Calculations on the Ni-Cu-Mg compound NiCu₃Mg₂ [P3̄m1, #164] with OFR2 yield a theoretical bandgap of 0.00 eV.
Calculations on ordered Ga₀.₅Al₀.₅N [R3̄m, #166] (at 12 GPa) with HSE06 yield a theoretical bandgap of 4.18 eV.
With TASK, we obtain for ordered LiCl₀.₇₅Br₀.₂₅ [Pm3̄m, #221] a theoretical bandgap of 9.04 eV.
Calculations on In₃Ga₃As₂Sb₄ [P3m1, #156] with r2SCAN yield a theoretical bandgap of 0.00 eV.
With TM, we obtain for the cobalt bismuth sulfide CoBiS [Pmn2₁, #31] a theoretical bandgap of 0.00 eV.
With r2SCANh, we obtain for the lanthanum silver telluride LaAgTe₂ [P4̄2₁m, #113] a theoretical bandgap of 1.77 eV.
With HSE06, we obtain for silver aluminum ditelluride [P4̄m2, #115] a theoretical bandgap of 1.43 eV. When AgAlTe2 (chalcopyrite, I-42d) is measured, the band gap is 2.35 eV.
With HISS+SOC, we obtain for B₆P₂AsSb₃ [P3m1, #156] a theoretical bandgap of 0.95 eV.
With PBEsol, we obtain for TiMoSi2C4 [P3m1] (at 4 GPa) a theoretical bandgap of 0.00 eV.
Calculations on the Cu-Ga compound Cu₇Ga [Fm3̄m, #225] (on the lattice of Cu7Si) with PBEsol yield a theoretical bandgap of 0.00 eV.
With HSE06, we obtain for the titanium zinc arsenide Ti₆ZnAs₂ [P6̄2m, #189] a theoretical bandgap of 0.00 eV.
With HSE06, we obtain for the Zr-Ru-Fe-Sn compound ZrRuFeSn [F4̄3m, #216] a theoretical bandgap of 1.28 eV.
With HSE06, we obtain for CsMg4P3 [P4/mmm] a theoretical bandgap of 2.04 eV.
With HISS+SOC, we obtain for Cu2CdGeTeSSe2 [Cm] a theoretical bandgap of 1.41 eV.
With HSEsol+SOC, we obtain for RbCd4P2Sb [R-3m] (on the lattice of RbCd4P2As) a theoretical bandgap of 0.17 eV.
With HSE12s, we obtain for ordered Sn₀.₂Si₀.₄Ge₀.₄ [Cm, #8] a theoretical bandgap of 0.72 eV.